According to r²SCAN+rVV10, Tl4SnSe3 in I4cm has a magnetic moment of 0.0 μB per atom. According to r²SCAN+rVV10, Ru2YAs2 in I4/mmm, No. 139 has a magnetic moment of 0.0 μB per atom. At the r²SCAN level, IrTe2 in C2/m, No. 12 shows a magnetic moment of 0.0 μB per atom. According to r²SCAN+rVV10, ZnCsP in P-6m2, No. 187 has a magnetic moment of 0.0 μB per atom.